Computed values

* Ti + Rh system (two neutral atoms in free space), pair energy minus the sum of the isolated-atom energies, lowest state found: scalar-relativistic CCSD(T) (remark: not checked against measurements) interaction energy (0.7 Å apart) 532.1 eV, interaction energy (0.8 Å apart) 299.4 eV, interaction energy (0.9 Å apart) 173.4 eV, interaction energy (1 Å apart) 102.2 eV, interaction energy (1.1 Å apart) 59.98 eV, interaction energy (1.2 Å apart) 34.09 eV
* Na + Si system (two neutral atoms in free space), pair energy minus the sum of the isolated-atom energies, lowest state found: scalar-relativistic r2SCAN (remark: not checked against measurements) interaction energy (2.4 Å apart) -1.367 eV
* Sr + Bi system (two neutral atoms in free space), pair energy minus the sum of the isolated-atom energies, lowest state found: scalar-relativistic LDA (remark: not checked against measurements) interaction energy (0.8 Å apart) 730.9 eV, interaction energy (0.9 Å apart) 454.5 eV, interaction energy (1 Å apart) 291.7 eV
* Cr + Au system (two neutral atoms in free space), pair energy minus the sum of the isolated-atom energies, lowest state found: scalar-relativistic ωB97M-V (remark: not checked against measurements) interaction energy (0.7 Å apart) 737.2 eV, interaction energy (0.8 Å apart) 425.7 eV, interaction energy (0.9 Å apart) 255.6 eV, interaction energy (1 Å apart) 157.8 eV, interaction energy (1.1 Å apart) 99.36 eV, interaction energy (1.2 Å apart) 63.82 eV
* Ge + Ge system (two neutral atoms in free space), pair energy minus the sum of the isolated-atom energies, lowest state found: scalar-relativistic ωB97M-V (remark: not checked against measurements) interaction energy (1.2 Å apart) 39.79 eV, interaction energy (1.3 Å apart) 24.86 eV, interaction energy (1.4 Å apart) 15.21 eV, interaction energy (1.5 Å apart) 8.887 eV, interaction energy (1.6 Å apart) 4.744 eV, interaction energy (1.8 Å apart) 0.318 eV
* Tc + Hg system (two neutral atoms in free space), pair energy minus the sum of the isolated-atom energies, lowest state found: scalar-relativistic PBE0 (remark: not checked against measurements) interaction energy (0.4 Å apart) 7814.2 eV, interaction energy (0.45 Å apart) 5442.6 eV, interaction energy (0.5 Å apart) 3885.0 eV, interaction energy (0.6 Å apart) 2134.1 eV, interaction energy (0.7 Å apart) 1239.4 eV, interaction energy (0.8 Å apart) 731.5 eV
* Ti + Br system (two neutral atoms in free space), pair energy minus the sum of the isolated-atom energies, lowest state found: scalar-relativistic Hartree-Fock (remark: not checked against measurements) interaction energy (0.6 Å apart) 750.4 eV, interaction energy (0.7 Å apart) 464.8 eV, interaction energy (0.8 Å apart) 300.2 eV, interaction energy (0.9 Å apart) 195.0 eV, interaction energy (1 Å apart) 125.5 eV, interaction energy (1.1 Å apart) 83.09 eV
* Cu + Nb system (two neutral atoms in free space), pair energy minus the sum of the isolated-atom energies, lowest state found: scalar-relativistic PBE0 (remark: not checked against measurements) interaction energy (1.3 Å apart) 27.83 eV, interaction energy (1.4 Å apart) 17.23 eV, interaction energy (1.5 Å apart) 10.56 eV, interaction energy (1.6 Å apart) 6.315 eV, interaction energy (1.8 Å apart) 1.750 eV, interaction energy (2 Å apart) -0.317 eV
* Cu + Rb system (two neutral atoms in free space), pair energy minus the sum of the isolated-atom energies, lowest state found: scalar-relativistic ωB97M-V (remark: not checked against measurements) interaction energy (0.25 Å apart) 10883.9 eV, interaction energy (0.3 Å apart) 7110.4 eV, interaction energy (0.35 Å apart) 4715.8 eV, interaction energy (0.4 Å apart) 3279.2 eV, interaction energy (0.45 Å apart) 2356.1 eV, interaction energy (0.5 Å apart) 1716.1 eV
* an isolated pair of neutral Nb and Sn atoms, lowest electronic state found, relative to the separate atoms: scalar-relativistic ωB97M-V (remark: not checked against measurements) interaction energy (0.8 Å apart) 593.6 eV, interaction energy (0.9 Å apart) 365.8 eV, interaction energy (1 Å apart) 235.4 eV, interaction energy (1.1 Å apart) 155.9 eV, interaction energy (1.2 Å apart) 104.6 eV, interaction energy (1.3 Å apart) 70.36 eV
* La + Au system (two neutral atoms in free space), pair energy minus the sum of the isolated-atom energies, lowest state found: scalar-relativistic Hartree-Fock (remark: not checked against measurements) interaction energy (0.4 Å apart) 9291.7 eV, interaction energy (0.45 Å apart) 6506.2 eV, interaction energy (0.5 Å apart) 4710.5 eV, interaction energy (0.6 Å apart) 2615.5 eV, interaction energy (0.7 Å apart) 1508.3 eV, interaction energy (0.8 Å apart) 914.3 eV
* an isolated pair of neutral Li and In atoms, lowest electronic state found, relative to the separate atoms: scalar-relativistic r2SCAN (remark: not checked against measurements) interaction energy (0.35 Å apart) 863.0 eV, interaction energy (0.4 Å apart) 609.6 eV, interaction energy (0.45 Å apart) 444.2 eV, interaction energy (0.5 Å apart) 333.2 eV, interaction energy (0.6 Å apart) 200.3 eV, interaction energy (0.7 Å apart) 125.5 eV
* Mn + Hg system (two neutral atoms in free space), pair energy minus the sum of the isolated-atom energies, lowest state found: scalar-relativistic MP2 (remark: not checked against measurements) interaction energy (0.3 Å apart) 10978.0 eV, interaction energy (0.35 Å apart) 7273.3 eV, interaction energy (0.8 Å apart) 446.6 eV, interaction energy (0.9 Å apart) 273.0 eV, interaction energy (1 Å apart) 173.1 eV, interaction energy (1.1 Å apart) 113.2 eV
* Cl + Co system (two neutral atoms in free space), pair energy minus the sum of the isolated-atom energies, lowest state found: scalar-relativistic LDA (remark: not checked against measurements) interaction energy (0.2 Å apart) 8722.0 eV, interaction energy (0.25 Å apart) 5454.0 eV, interaction energy (0.3 Å apart) 3559.3 eV, interaction energy (0.35 Å apart) 2388.4 eV, interaction energy (0.4 Å apart) 1651.6 eV, interaction energy (0.45 Å apart) 1181.8 eV
* V + Lu system (two neutral atoms in free space), pair energy minus the sum of the isolated-atom energies, lowest state found: scalar-relativistic ωB97M-V (remark: not checked against measurements) interaction energy (2.2 Å apart) -0.514 eV
* Ru + Ir system (two neutral atoms in free space), pair energy minus the sum of the isolated-atom energies, lowest state found: scalar-relativistic PBE0 (remark: not checked against measurements; lacks spin-orbit coupling, which matters here) interaction energy (1.8 Å apart) -0.002 eV, interaction energy (2 Å apart) -2.396 eV
* P + P system (two neutral atoms in free space), pair energy minus the sum of the isolated-atom energies, lowest state found: scalar-relativistic ωB97M-V (remark: not checked against measurements) interaction energy (1.5 Å apart) -0.083 eV, interaction energy (1.6 Å apart) -2.902 eV, interaction energy (1.8 Å apart) -5.076 eV
* Zr + Pb system (two neutral atoms in free space), pair energy minus the sum of the isolated-atom energies, lowest state found: scalar-relativistic PBE0 (remark: not checked against measurements) interaction energy (0.35 Å apart) 10995.0 eV, interaction energy (0.4 Å apart) 7574.0 eV, interaction energy (0.45 Å apart) 5301.1 eV, interaction energy (0.5 Å apart) 3794.2 eV, interaction energy (0.6 Å apart) 2093.3 eV, interaction energy (0.7 Å apart) 1230.6 eV
* Si + Ge system (two neutral atoms in free space), pair energy minus the sum of the isolated-atom energies, lowest state found: scalar-relativistic r2SCAN (remark: not checked against measurements) interaction energy (0.5 Å apart) 888.6 eV, interaction energy (0.6 Å apart) 509.7 eV, interaction energy (0.7 Å apart) 289.4 eV, interaction energy (0.8 Å apart) 169.9 eV, interaction energy (0.9 Å apart) 104.5 eV, interaction energy (1 Å apart) 66.74 eV
* Ru + La system (two neutral atoms in free space), pair energy minus the sum of the isolated-atom energies, lowest state found: scalar-relativistic LDA (remark: not checked against measurements) interaction energy (0.35 Å apart) 9086.1 eV, interaction energy (0.4 Å apart) 6280.4 eV, interaction energy (0.45 Å apart) 4522.5 eV, interaction energy (0.5 Å apart) 3334.8 eV, interaction energy (0.6 Å apart) 1866.6 eV, interaction energy (0.7 Å apart) 1069.9 eV
* F + Hf system (two neutral atoms in free space), pair energy minus the sum of the isolated-atom energies, lowest state found: scalar-relativistic CCSD(T) (remark: not checked against measurements) interaction energy (0.2 Å apart) 10146.7 eV, interaction energy (0.25 Å apart) 6204.8 eV, interaction energy (0.3 Å apart) 4016.2 eV, interaction energy (0.35 Å apart) 2667.5 eV, interaction energy (0.4 Å apart) 1828.6 eV, interaction energy (0.45 Å apart) 1294.0 eV
* an isolated pair of neutral Ta and Tl atoms, lowest electronic state found, relative to the separate atoms: scalar-relativistic MP2 (remark: not checked against measurements; lacks spin-orbit coupling, which matters here) interaction energy (1.2 Å apart) 136.4 eV, interaction energy (1.3 Å apart) 89.74 eV, interaction energy (1.4 Å apart) 59.52 eV, interaction energy (1.5 Å apart) 39.61 eV, interaction energy (1.6 Å apart) 26.41 eV, interaction energy (1.8 Å apart) 10.69 eV
* He + He system (two neutral atoms in free space), pair energy minus the sum of the isolated-atom energies, lowest state found: scalar-relativistic Hartree-Fock (remark: the same calculation in r2SCAN missed its lab check on noble gases' repulsion below 80 eV) interaction energy (0.05 Å apart) 923.5 eV, interaction energy (0.07 Å apart) 602.9 eV, interaction energy (0.1 Å apart) 370.1 eV, interaction energy (0.125 Å apart) 266.8 eV, interaction energy (0.15 Å apart) 201.5 eV, interaction energy (0.2 Å apart) 126.8 eV
* As + Sb system (two neutral atoms in free space), pair energy minus the sum of the isolated-atom energies, lowest state found: scalar-relativistic PBE0 (remark: not checked against measurements) interaction energy (1.3 Å apart) 50.40 eV, interaction energy (1.4 Å apart) 32.38 eV, interaction energy (1.5 Å apart) 20.16 eV, interaction energy (1.6 Å apart) 11.78 eV, interaction energy (1.8 Å apart) 2.249 eV, interaction energy (2 Å apart) -1.770 eV
* Na + I system (two neutral atoms in free space), pair energy minus the sum of the isolated-atom energies, lowest state found: scalar-relativistic r2SCAN (remark: not checked against measurements) interaction energy (0.5 Å apart) 1123.2 eV, interaction energy (0.6 Å apart) 656.7 eV, interaction energy (0.7 Å apart) 409.5 eV, interaction energy (0.8 Å apart) 255.5 eV, interaction energy (0.9 Å apart) 158.7 eV, interaction energy (1 Å apart) 100.3 eV
* Cr + La system (two neutral atoms in free space), pair energy minus the sum of the isolated-atom energies, lowest state found: scalar-relativistic r2SCAN (remark: not checked against measurements; r2SCAN's free La atom has a configuration that isn't the lowest in CCSD(T)) interaction energy (1.6 Å apart) 6.371 eV, interaction energy (1.8 Å apart) 0.806 eV, interaction energy (2 Å apart) -0.927 eV, interaction energy (2.2 Å apart) -1.303 eV
* O + Rh system (two neutral atoms in free space), pair energy minus the sum of the isolated-atom energies, lowest state found: scalar-relativistic MP2 (remark: not checked against measurements) interaction energy (1.3 Å apart) 1.687 eV, interaction energy (1.4 Å apart) -2.122 eV, interaction energy (1.5 Å apart) -4.191 eV
* S + Cl system (two neutral atoms in free space), pair energy minus the sum of the isolated-atom energies, lowest state found: scalar-relativistic Hartree-Fock (remark: not checked against measurements) interaction energy (1 Å apart) 78.20 eV, interaction energy (1.1 Å apart) 48.76 eV, interaction energy (1.2 Å apart) 29.51 eV, interaction energy (1.3 Å apart) 17.22 eV, interaction energy (1.4 Å apart) 9.503 eV, interaction energy (1.5 Å apart) 4.724 eV
* an isolated pair of neutral H and N atoms, lowest electronic state found, relative to the separate atoms: scalar-relativistic MP2 (remark: not checked against measurements) interaction energy (0.25 Å apart) 140.6 eV, interaction energy (0.3 Å apart) 95.02 eV, interaction energy (0.35 Å apart) 64.85 eV, interaction energy (0.4 Å apart) 44.27 eV, interaction energy (0.45 Å apart) 29.96 eV, interaction energy (0.5 Å apart) 19.90 eV
* Nb + W system (two neutral atoms in free space), pair energy minus the sum of the isolated-atom energies, lowest state found: scalar-relativistic LDA (remark: not checked against measurements) interaction energy (0.35 Å apart) 10155.0 eV, interaction energy (0.4 Å apart) 6960.7 eV, interaction energy (0.45 Å apart) 4875.8 eV, interaction energy (0.5 Å apart) 3432.2 eV, interaction energy (0.6 Å apart) 1805.3 eV, interaction energy (0.7 Å apart) 1025.2 eV
* He + Fe system (two neutral atoms in free space), pair energy minus the sum of the isolated-atom energies, lowest state found: scalar-relativistic r2SCAN (remark: not checked against measurements) interaction energy (1.2 Å apart) 4.091 eV, interaction energy (1.3 Å apart) 2.844 eV, interaction energy (1.4 Å apart) 1.908 eV, interaction energy (1.5 Å apart) 1.346 eV, interaction energy (1.6 Å apart) 1.003 eV, interaction energy (1.8 Å apart) 0.585 eV
* Sc + Ir system (two neutral atoms in free space), pair energy minus the sum of the isolated-atom energies, lowest state found: scalar-relativistic CCSD(T) (remark: not checked against measurements; lacks spin-orbit coupling, which matters here) interaction energy (1 Å apart) 135.3 eV, interaction energy (1.1 Å apart) 80.96 eV, interaction energy (1.2 Å apart) 47.41 eV, interaction energy (1.3 Å apart) 26.41 eV, interaction energy (1.4 Å apart) 13.33 eV, interaction energy (1.5 Å apart) 5.311 eV